Simulation summary

ωB97M-V/SMD//B3LYP-D4 gives the breaking of the germanium-germanium bond in GeH2(GeH3)-GeH3 (a molecular model of germanium) by the OH⁻ ion in water (no further explicit waters, etchant at 1 mol/L, associative path) (remark: this method missed its lab check; with so few waters the barrier may be far off; ωB97M-V's barriers for Ge and SiGe are far above those from measured etch rates) a Gibbs energy barrier at 25 °C (largest rise from the reactants or any minimum reached first) of 72.3 kJ/mol, a log10 of the Eyring rate per bond in s⁻¹ (25 °C, 1 mol/L of etchant) of 0.1 and a log10 of the second-order Eyring rate constant per bond in L mol⁻¹ s⁻¹ (25 °C, dilute limit) of 0.1. PBEsol on HSE06 geometries predicts that the complex formed by a Nb substitutional on Hf and a Sn substitutional on Hf in monoclinic hafnium oxide (charge -2, spin 1/2, about C1 symmetry, nucleus: O with 3 Hf at 2.07 to 2.32 Å and 1 Nb at 2.27 Å, 2.27 Å from the atom with the most spin) has an isotropic ¹⁷O hyperfine coupling a of 0.26 MHz, an axial ¹⁷O hyperfine coupling b (A∥ = a + 2b) of -3.50 MHz and a net spin on the atom (in its Voronoi cell) of 0.036 electrons. optB88-vdW//rev-vdW-DF2 predicts that the reaction Rh(Cp)* + H* → Rh* + CpH* on Rh(100) (remark: this method puts whole depositions too far uphill) has a reaction energy (each species adsorbed separately) of 0.30 eV. PBEsol predicts that the band of the bend of SiH bonded to three Si (2 modes per cell) at the reacting site after the step GeH3CH3(g) → GeH2CH3* + H* (at the two atoms of one dimer (bare Si and bare Si)) on clean, 2×1-reconstructed (001) face of silicon (2.4 nm² cell) (remark: not checked against measurements; the product may have lower forms; rough, from few k-points) has an infrared intensity (per cell, summed over both in-plane directions) of 510 km/mol. optB88-vdW//rev-vdW-DF2 predicts that Al(CH3)2ClF adsorbed on Al-terminated D023-ZrAl3(110) (remark: the same calculation in rev-vdW-DF2 missed its lab check) has a formation energy (against Al(s), CH4(g), HCl(g), HF(g) and H2(g)) of -3.75 eV. LAK on r2SCAN geometries gives an O atom (bonded to 3 In; 3.67 Å from the defect) at an O vacancy holding one H (charge -1; as H on metal; the missing O was bonded to 3 In and 1 Zn; nearest metals In at 2.0 Å, In at 2.0 Å, Zn at 2.3 Å, In at 2.7 Å and Zn at 3.2 Å) in a-InGaZnO (In:Ga:Zn = 4:2:3) (remark: such values missed their lab check; a learned potential made the glass; it may ionize in a larger cell; metals trap two of the electrons, and in HSE06 such forms are almost never as stable as charge +1) a quadrupole coupling C_Q of ¹⁷O of 3.76 MHz. LDA predicts that antipolar orthorhombic (Pbca) HfO2 with Sc on 6.25% of the cation sites and compensating vacancies on 1.56% of the O sites (clamped to the polar phase's (001) plane at 0% biaxial strain, in its own lowest orientation, one quasi-random Hf30Sc2O63 cell) (remark: not checked against measurements) has an energy relative to the polar Pca21 film of -13.5 meV per formula unit. transition-state theory on rev-vdW-DF2 with r2SCAN+rVV10's prefactor predicts that a single Hf adatom on bare MgO(100) (remark: the same calculation in r2SCAN+rVV10 missed its lab check on barriers; the program warned about an electronic state; assumes that the spin changes freely along the path) has a rate per path of hopping in the easiest direction (25 °C) of 0.061 s⁻¹, a rate per path of hopping in the easiest direction (100 °C) of 30 s⁻¹, a rate per path of hopping in the easiest direction (250 °C) of 36000 s⁻¹ and a rate per path of hopping in the easiest direction (400 °C) of 1.8e+06 s⁻¹. ωB97X-D3(BJ) gives the reactant complex of the gas-phase protolysis Al(C2H5)2F + HF → Al(C2H5)F2 + C2H6 (singlet) an entropy at 298 K and 1 bar relative to the separated reactants of -139.5 J/(mol K) and a total Hirshfeld charge on the first reactant's atoms of -0.13 e. HISS predicts that a Si vacancy near the interface of HfO2/SiO2 on (110)-oriented Si (6.5 Å into the Si from interface 4, the lower (110) face of Si against SiO2, at a site bonded to 4 Si) (remark: one site in one model; one charge is only metastable; a nearby site is lower; a lower state of another sort isn't counted; the same calculation in HSE06 missed its lab check) has a transition level above valence band of Si (+2/+1) of -0.08 eV. HISS gives Pt_Si near the Si4O5N2/Si(001) interface (3.4 Å into the Si from interface 1) (remark: one site in one model; shallow levels aren't counted) a stable charge with the Fermi level at the VBM of Si of 1 e and a stable charge with the Fermi level at the CBM of Si of -1 e. r2SCAN on HSE06 geometries gives the complex formed by a Zn substitutional on Ga and the F interstitial in wurtzite gallium nitride [P63mc, #186] (charge -1, spin 1/2, about Cs symmetry, nucleus: Ga with 4 N at 1.95 to 1.96 Å, 2.68 Å from the atom with the most spin) (remark: the isotropic part lacks core polarization; in a test radical the isotropic part was over 25% off the all-electron value) an isotropic ⁶⁹Ga hyperfine coupling a of -27.8 MHz and an axial ⁶⁹Ga hyperfine coupling b (A∥ = a + 2b) of 0.67 MHz. HSE06 (partly with r2SCAN force constants) + T-matrix predicts that the B interstitial in 4H-silicon carbide [P63mc, #186] (4H polytype, charge +1) (remark: not checked against measurements; the defect's scattering is probably a little low; a charged defect's resonance can depend on the cell's size; from a small supercell, whose images affect the defect strongly) has a lowest resonant phonon-scattering frequency (sharp or broad, from the scattering phase shifts) of 7.1 THz. G0W0@ωB97X-D3(BJ)//ωB97X-D3(BJ) predicts that gaseous PdF(acac) (name: (acetylacetonato)fluoropalladium) (remark: not checked against measurements) has a binding energy of occupied level 1 (counted from the highest, with levels of like energy grouped) of 9.2 eV, a binding energy of occupied level 2 (counted from the highest, with levels of like energy grouped) of 9.8 eV, a binding energy of occupied level 3 (counted from the highest, with levels of like energy grouped) of 10.2 eV, a binding energy of occupied level 4 (counted from the highest, with levels of like energy grouped) of 10.4 eV, a binding energy of occupied level 5 (counted from the highest, with levels of like energy grouped) of 10.7 eV and a binding energy of occupied level 6 (counted from the highest, with levels of like energy grouped) of 11.2 eV. LAK on r2SCAN geometries gives an O atom (bonded to 2 Ga and 1 Zn; 2.91 Å from the defect) at interstitial H (charge -1; as H on metal; nearest metals Zn at 1.6 Å, Zn at 1.7 Å, Zn at 2.8 Å, Zn at 3.1 Å and Zn at 3.2 Å) in a-GaZnO (Ga:Zn = 1:5) (remark: such values missed their lab check; a learned potential made the glass; usually not the lowest form at this charge; includes a lasting rearrangement of the glass) a quadrupole coupling C_Q of ¹⁷O of 4.54 MHz. transition-state theory on r2SCAN+rVV10 gives the reaction O-H* + Ti(OMe)4 → O-Ti(OMe)3* + MeOH (first ligand exchange) on hydroxylated α-Al2O3(0001), with 15.3 bridging OH per nm² (1.37 nm² cell) (remark: this method missed its lab check on barriers; a higher saddle may lie on the way) a log10 of the rate constant of crossing the barrier in s⁻¹ (from the adsorbed state, 100 °C) of 5.5, a log10 of the rate constant of crossing the barrier in s⁻¹ (from the adsorbed state, 200 °C) of 6.9, a log10 of the rate constant of crossing the barrier in s⁻¹ (from the adsorbed state, 300 °C) of 7.8 and a log10 of the rate constant of crossing the barrier in s⁻¹ (from the adsorbed state, 400 °C) of 8.4. PBEsol on r2SCAN+rVV10 geometries gives a polar orthorhombic Hf0.5Zr0.5O2(001) thin film (space group Pca2_1) with silicon-terminated CoSi2(001) top and bottom electrodes shorted together (8 cation planes thick, ordered alloy, fluorite-type CoSi2 strained to fit the film, abrupt single-domain model, polarization counted from cubic fluorite, with 1 O added for each outermost cation at its top interface, polarized away from the top interface) (remark: not checked against measurements; the electrode is strained by up to 5.1%; includes any change in the interface's reconstruction) an energy change from the stoichiometric interface (relative to O2 at 0 K, uncorrected) of -4.16 eV per O added. rev-vdW-DF2 gives an ordered monolayer of the phosphonic acid C6H6F9O3P (R-PO(OH)2 → RPO3H* + ½ H2, R = 1H,1H,2H,2H-perfluorohexyl) on bare (111)-oriented aluminum surface (2.42 molecules per nm², 1 per cell) (remark: this kind of calculation missed its lab check; such changes were mostly too negative; a thicker slab binds a little more weakly) a change in work function on coating of -0.69 eV. dielectric-dependent range-separated hybrid r2SCAN predicts that an adatom of Al on free-standing monolayer SnS (puckered) (remark: such values missed their lab check) has a transition level above valence band (+2/+1) of 0.72 eV, a transition level below conduction band (+2/+1) of 2.36 eV, a transition level relative to the vacuum level (+2/+1) of -4.95 eV, a transition level above valence band (+1/-1) of 2.03 eV, a transition level below conduction band (+1/-1) of 1.05 eV and a transition level relative to the vacuum level (+1/-1) of -3.64 eV. r2SCAN+rVV10 predicts that the etch step CH3F(g) → CH3 (on 1 Sb) + F (on 1 Ga) (CH3F breaking its C-F bond) on bare GaSb(110) (1.58 nm² cell) (remark: charges from the smooth valence density) has a total Bader charge of the atoms that came from the gas (at the transition state) of -0.29 e and a total Bader charge of the atoms that came from the gas (with the products adsorbed) of -0.95 e. r2SCAN + T-matrix and Boltzmann transport predicts that the Mg interstitial in wurtzite aluminum nitride [P63mc, #186] (neutral, 1e20 defects/cm³) (remark: this method missed its lab check) has a mean phonon-defect scattering rate from the force-constant change alone (2 THz) of 0.93 ns⁻¹, a mean phonon-defect scattering rate from the force-constant change alone (3 THz) of 6.7 ns⁻¹, a mean phonon-defect scattering rate from the force-constant change alone (4 THz) of 61 ns⁻¹, a mean phonon-defect scattering rate from the force-constant change alone (6 THz) of 200 ns⁻¹, a mean phonon-defect scattering rate from the force-constant change alone (8 THz) of 200 ns⁻¹ and a mean phonon-defect scattering rate from the force-constant change alone (12 THz) of 230 ns⁻¹. r2SCAN on r2SCAN+rVV10 geometries gives Hf-substituted 2H-MoS2 (P63/mmc, 4.17% of Mo replaced, N_Hf = 7.7×10²⁰ cm⁻³) (bulk layered crystal, periodic array of neutral dopants, at the undoped r2SCAN+rVV10 lattice, no spin-orbit coupling) (remark: not checked against measurements; its carriers just fill a band of the ordered array, and might be free in a random alloy) a shift on doping of the lowest level into which the conduction band edge splits of 0.010 eV, a spectral weight of the lowest level into which the conduction band edge splits of 59 %, a shift on doping of the second-lowest level into which the conduction band edge splits of 0.091 eV and a spectral weight of the second-lowest level into which the conduction band edge splits of 35 %. LC-ωPBE-D3(BJ)/SMD//B3LYP-D4 with no outer waters gives the aqueous conversion of [Sn(C2O4)2(H2O)2] (octahedral, singlet, ligand bound by 4 carboxyl O) to [Sn(C2HO4)(C2O4)(OH)(H2O)2] (octahedral, singlet, ligand bound by 3 carboxyl O, protonated at carboxyl O) (balanced by liquid water; ligand, in any protonation state: oxalate) (remark: not checked against measurements) a standard Gibbs energy change at 25 °C of 11.9 kJ/mol. optB86b-vdW predicts that a bilayer of GaSe-type Ga2SeTe (Se-Ga-Ga-Te from the bottom) in AbbA CbbC stacking (sites lettered from the bottom, anions in capitals) (remark: not checked against measurements) has an electrostatic potential step (vacuum above minus below) of 637.8 mV, an interlayer shear mode of rigid layers of 13.9 cm-1 and an interlayer breathing mode of rigid layers of 22.2 cm-1.